Computed values

With TASK, we obtain for a near-interface As vacancy at Al2O3 on cation-terminated In0.5Ga0.5As(001) (interface 1 (cation-terminated upper (001) face of In0.5Ga0.5As under Al2O3), 4.9 Å into In0.5Ga0.5As) (remark: one site in one model; one charge is only metastable; the defect moves or rebonds away from this site; includes a wider rearrangement of the stack; the same calculation in HSE06 missed its lab check) a (-2/-3) charge transition level above the VBM of In0.5Ga0.5As of 0.97 eV.